Simulation summary

## SnSSe, 2D sheet, same cell size and shape as WSSe
PBE results
remark: doubtful
WF: 5.67 eV

## WSeTe (Cm, No. 8), -0.8% biaxial strain parallel to (001)
rVV10 results
CBM effective mass: 0.53 m_0

## Ge<sub>5</sub>STe<sub>4</sub> (I4/mmm, No. 139), under an applied pressure of 1.5 GPa
PBE results
V/N: 25.2 Å³ per atom

## TaHf (P4/mmm, No. 123)
SCAN results
remark: without LO-TO splitting
ω<sub>max</sub>(Γ): 94 1/cm